Calculated properties

Formula & System & Functional & Remark & Initial-state oxygen 1s core-electron binding energy minus its mean value in the film without defects [eV] & Initial-state contribution to the O 1s binding energy shift, referenced to the same atom with no defect present [eV] \\
\hline
amorphous InGaZnO4 with a low mass density of 5.24 g cm⁻³ & O atom (bonded to 1 In, 1 Ga and 1 Zn; 2.26 Å from the defect) at interstitial H (charge -1; as H on metal; nearest metals Ga at 1.6 Å, Ga at 1.8 Å, Ga at 2.6 Å, Zn at 2.7 Å and Zn at 3.4 Å) & r²SCAN & not checked against measurements; a learned potential made the glass; usually not the lowest form at this charge; without the cell's charged background, about 0.2 eV higher per unit of positive charge; with the core hole its sign may differ & -0.32 & -0.22 \\